Simulation summary

amorphous InGaZnO4 of low density (4.75 g/cm³), O atom (of a hydroxyl; neighbours Zn at 1.90 Å (which has 4 O), In at 2.12 Å (5 O); H at 0.992 Å; 0.99 Å from the defect) at interstitial H (charge -1; as a hydroxyl; nearest metals Zn at 2.5 Å, In at 2.7 Å, In at 2.7 Å, Ga at 2.9 Å and Ga at 3.6 Å) | DFT (r2SCAN) (remark: such values missed their lab check; a learned potential made the glass; it may ionize in a larger cell; metals trap two of the electrons, and in HSE06 such forms are almost never as stable as charge +1) | ¹⁷O C_Q: 6.42 MHz | electric-field-gradient (EFG) asymmetry η: 0.67
amorphous ternary oxide containing indium and gallium in a mole ratio of 1 to 5, O atom (bonded to 3 Ga at 1.83 to 2.05 Å), defect-free, quenched sample 1 | r2SCAN with semicore states (remark: such values missed their lab check; a learned potential made the glass) | ¹⁷O C_Q: 3.71 MHz
Ga2O3 with an amorphous structure, O atom (bonded to 3 Ga; 2.69 Å from the defect) at interstitial H (charge -1; as a hydroxyl; nearest metals Ga at 2.4 Å, Ga at 2.7 Å, Ga at 2.8 Å, Ga at 2.9 Å and Ga at 3.1 Å) | LAK on r2SCAN geometries (remark: such values missed their lab check; a learned potential made the glass; metals trap two of the electrons, and in HSE06 such forms are almost never as stable as charge +1) | ¹⁷O C_Q: 4.79 MHz
amorphous oxide with a metal composition of In:Ga:Zn = 1:1:2, O atom (bonded to 2 Ga and 1 Zn; 3.13 Å from the defect) at an O vacancy (charge 0; the missing O was bonded to 2 Ga and 1 Zn; nearest metals Ga at 1.6 Å, Ga at 1.6 Å, Zn at 2.4 Å, Zn at 3.2 Å and Zn at 3.6 Å) | HSE06 on r2SCAN geometries (remark: such values missed their lab check; a learned potential made the glass) | ¹⁷O C_Q: 6.01 MHz
amorphous ternary oxide containing indium and zinc in a mole ratio of 2 to 1, O atom (bonded to 4 In; 4.00 Å from the defect) at interstitial H (charge -1; as a hydroxyl; nearest metals In at 2.6 Å, Zn at 2.7 Å, In at 2.7 Å, In at 2.7 Å and Zn at 2.8 Å) | LAK on r2SCAN geometries (remark: such values missed their lab check; a learned potential made the glass; it may ionize in a larger cell; metals trap two of the electrons, and in HSE06 such forms are almost never as stable as charge +1) | ¹⁷O C_Q: -2.10 MHz
amorphous In-Zn oxide (In:Zn = 1:1), O atom (bonded to 3 In and 1 Zn at 1.94 to 2.21 Å), defect-free, quenched sample 1 | LAK on r2SCAN geometries (remark: such values missed their lab check; a learned potential made the glass) | ¹⁷O C_Q: 1.41 MHz
amorphous oxide with a metal composition of In:Ga:Zn = 2:1:2, O atom (bonded to 1 In and 2 Zn; 3.71 Å from the defect) at an O vacancy (charge 0; the missing O was bonded to 1 In and 3 Zn; nearest metals Zn at 1.5 Å, Zn at 1.6 Å, In at 2.0 Å, Zn at 3.1 Å and Ga at 3.6 Å) | HSE06 on r2SCAN geometries (remark: such values missed their lab check; a learned potential made the glass) | ¹⁷O C_Q: 5.41 MHz
amorphous oxide with a metal composition of In:Ga:Zn = 2:1:1, O atom (bonded to 3 In and 1 Zn; 3.18 Å from the defect) at an O vacancy (charge +2; the missing O was bonded to 3 In and 1 Zn; nearest metals In at 2.2 Å, In at 2.6 Å, Zn at 2.7 Å, In at 2.7 Å and In at 3.3 Å) | LAK on r2SCAN geometries (remark: such values missed their lab check; a learned potential made the glass; includes a lasting rearrangement of the glass) | ¹⁷O C_Q: 2.64 MHz
amorphous oxide with a metal composition of In:Ga:Zn = 5:1:6, O atom (bonded to 2 In and 2 Zn at 1.92 to 2.33 Å), defect-free, quenched sample 2 | HSE06 on r2SCAN geometries (remark: such values missed their lab check; a learned potential made the glass) | ¹⁷O C_Q: -0.38 MHz
amorphous oxide with a metal composition of In:Ga:Zn = 3:1:2, O atom (bonded to 2 In and 1 Ga; to 3 In and 1 Ga without the defect; 3.64 Å from the defect) at interstitial H (charge -1; as a hydroxyl; nearest metals Zn at 2.2 Å, In at 2.4 Å, In at 2.6 Å, In at 2.7 Å and Ga at 3.0 Å) | DFT (r2SCAN) (remark: such values missed their lab check; a learned potential made the glass; metals trap two of the electrons, and in HSE06 such forms are almost never as stable as charge +1) | ¹⁷O C_Q: 4.83 MHz | electric-field-gradient (EFG) asymmetry η: 0.27
amorphous oxide with a metal composition of In:Ga:Zn = 10:1:1, O atom (bonded to 3 In at 2.08 to 2.16 Å), defect-free, quenched sample 2 | DFT (r2SCAN) (remark: such values missed their lab check; a learned potential made the glass) | ¹⁷O C_Q: 5.14 MHz | electric-field-gradient (EFG) asymmetry η: 0.57
amorphous oxide with a metal composition of In:Ga:Zn = 1:2:1, O atom (bonded to 2 In and 1 Ga; 2.42 Å from the defect) at an O vacancy holding one H (charge +1; as H on metal; the missing O was bonded to 1 In and 2 Ga; nearest metals Ga at 1.9 Å, In at 2.0 Å, Ga at 2.9 Å, In at 3.1 Å and Zn at 3.3 Å) | LAK on r2SCAN geometries (remark: such values missed their lab check; a learned potential made the glass; includes a lasting rearrangement of the glass) | ¹⁷O C_Q: -3.87 MHz
amorphous oxide with a metal composition of In:Ga:Zn = 1:3:6, O atom (neighbours Ga at 1.86 Å (which has 4 O), Ga at 1.86 Å (4 O), Zn at 2.06 Å (4 O); 2.3 Å from the defect) at an O vacancy (charge +2; the missing O was bonded to 1 In, 1 Ga and 1 Zn; nearest metals Ga at 2.3 Å, Zn at 2.4 Å, In at 2.5 Å, Ga at 2.7 Å and Zn at 3.2 Å) | HSE06 on r2SCAN geometries (remark: such values missed their lab check; a learned potential made the glass) | ¹⁷O C_Q: -4.17 MHz | electric-field-gradient (EFG) asymmetry η: 0.65
amorphous oxide with a metal composition of In:Ga:Zn = 4:1:1, O atom (bonded to 2 In and 1 Ga; 3.44 Å from the defect) at an O vacancy holding one H (charge -1; as H on metal; the missing O was bonded to 1 In and 2 Ga; nearest metals Zn at 1.7 Å, In at 1.8 Å, In at 2.3 Å, In at 2.4 Å and Ga at 3.5 Å) | HSE06 on r2SCAN geometries (remark: such values missed their lab check; a learned potential made the glass; metals trap two of the electrons, and in HSE06 such forms are almost never as stable as charge +1) | ¹⁷O C_Q: 5.60 MHz
amorphous Ga-Zn oxide (Ga:Zn = 2:1), O atom (bonded to 3 Ga at 1.82 to 2.20 Å), defect-free, quenched sample 2 | r2SCAN with semicore states (remark: such values missed their lab check; a learned potential made the glass; the sign means little, as η is near 1) | ¹⁷O C_Q: -4.71 MHz
amorphous In-Ga-Zn oxide (In:Ga:Zn = 1:3:2), O atom (bonded to 1 In, 1 Ga and 1 Zn; 3.66 Å from the defect) at interstitial H (charge +1; as a hydroxyl; nearest metals Ga at 2.4 Å, In at 2.7 Å, In at 2.7 Å, Ga at 3.0 Å and Zn at 3.3 Å) | HSE06 on r2SCAN geometries (remark: such values missed their lab check; a learned potential made the glass) | ¹⁷O C_Q: 5.41 MHz
amorphous oxide with a metal composition of In:Ga:Zn = 5:1:3, O atom (bonded to 2 In, 1 Ga and 1 Zn at 1.89 to 2.12 Å), defect-free, quenched sample 3 | DFT (r2SCAN) (remark: such values missed their lab check; a learned potential made the glass; the sign means little, as η is near 1) | ¹⁷O C_Q: -2.51 MHz | electric-field-gradient (EFG) asymmetry η: 0.99
amorphous In-Ga-Zn oxide (In:Ga:Zn = 1:1:4), O atom (neighbours In at 2.05 Å (which has 4 O), In at 2.25 Å (6 O), In at 2.27 Å (6 O), Zn at 2.28 Å (4 O); 1.96 Å from the defect) at an O vacancy (charge +2; the missing O was bonded to 1 In and 3 Zn; nearest metals Zn at 1.9 Å, Zn at 2.1 Å, In at 2.2 Å, Zn at 2.5 Å and Zn at 3.6 Å) | HSE06 on r2SCAN geometries (remark: such values missed their lab check; a learned potential made the glass) | ¹⁷O C_Q: 2.79 MHz | electric-field-gradient (EFG) asymmetry η: 0.76
amorphous ternary oxide containing indium and gallium in a mole ratio of 1 to 2, O atom (bonded to 1 In and 2 Ga; to 2 In and 2 Ga without the defect; 1.80 Å from the defect) at an O vacancy (charge +2; the missing O was bonded to 1 In and 2 Ga; nearest metals Ga at 2.1 Å, In at 2.1 Å, Ga at 2.2 Å, Ga at 2.6 Å and Ga at 3.4 Å) | HSE06 on r2SCAN geometries (remark: such values missed their lab check; a learned potential made the glass; includes a lasting rearrangement of the glass) | ¹⁷O C_Q: 4.63 MHz
amorphous oxide with a metal composition of In:Ga:Zn = 3:1:1, O atom (bonded to 3 In and 1 Zn; 2.54 Å from the defect) at an O vacancy holding two H (charge +2; as one H on metal and a hydroxyl; the missing O was bonded to 3 In; nearest metals In at 1.8 Å, In at 2.5 Å, In at 2.7 Å, Zn at 3.3 Å and In at 3.5 Å) | LAK on r2SCAN geometries (remark: such values missed their lab check; a learned potential made the glass) | ¹⁷O C_Q: 3.95 MHz
amorphous ternary oxide containing indium and zinc in a mole ratio of 1 to 3, O atom (bonded to 2 In and 2 Zn; 2.77 Å from the defect) at an O vacancy holding two H (charge 0; as two H on metals; the missing O was bonded to 1 In and 3 Zn; nearest metals Zn at 1.9 Å, Zn at 2.1 Å, Zn at 2.2 Å, In at 2.3 Å and Zn at 3.0 Å) | DFT (r2SCAN) (remark: such values missed their lab check; a learned potential made the glass) | ¹⁷O C_Q: 1.76 MHz | electric-field-gradient (EFG) asymmetry η: 0.65
amorphous In-Ga-Zn oxide (In:Ga:Zn = 1:4:1), O atom (bonded to 4 Ga; 2.56 Å from the defect) at an O vacancy (charge +2; the missing O was bonded to 1 In and 2 Ga; nearest metals Ga at 2.1 Å, Ga at 2.3 Å, Ga at 2.5 Å, In at 2.9 Å and Ga at 2.9 Å) | HSE06 on r2SCAN geometries (remark: such values missed their lab check; a learned potential made the glass) | ¹⁷O C_Q: -2.21 MHz